Simulation summary

formula & symmetry & case & theory & remark & result \\
\hline
O vacancy with added 2 H near the interface of HfO2/SiO2 on Si(001) & - & 0.1 Å into the amorphous SiO2 from interface 1, the upper (001) face of Si against SiO2 & HISS & one site in one model; not checked against measurements & ΔE_rxn for passivation (ref. molecular H2, EF at Si midgap, neg. = exothermic) -0.25 eV \\
Li-Ta co-doped wurtzite AlN with 12.5% Li and 12.5% Ta on the cation sites & - & stress-free, one quasi-random Al36Li6Ta6N48 cell, uniform polarization reversal through the layered hexagonal structure & r2SCAN+rVV10 & not checked against measurements & polarisation switching barrier 75.0 meV per formula unit; energy of the switched state relative to the initial state, with the dopant sites unchanged -40.4 meV per formula unit; Ps along c (ΔP/2) 110.3 μC/cm2 \\
a-InGaZnO (In:Ga:Zn = 1:3:6) with one O atom replaced by F & - & at an O site originally bonded to Zn at 1.92 Å, Zn at 1.97 Å, Ga at 2.03 Å, In at 2.23 Å & HSE06 (relaxed in HSE06) & a learned potential made the glass; not checked against measurements; one site in one model; one of its charges may have a lower form; the ion has left its site, so it's more like an interstitial near a neutral vacancy; a lower form of another sort isn't counted & (+/-) charge transition level below the CBM -0.38 eV \\
Nb4N3 & I4/mmm & vacancy-assisted Cr migration, on Nb's site, paired with a vacancy of Nb, rich limits set by the pure elements or spontaneous vacancies, ignoring other compounds & optB86b-vdW on r2SCAN geometries & the same calculation in r2SCAN missed its lab check; diffusion in real samples may be far faster & diffusion activation energy at the equilibrium vacancy concentration under Nb-rich conditions 5.05 eV; diffusion activation energy at the equilibrium vacancy concentration under N-rich conditions 3.04 eV \\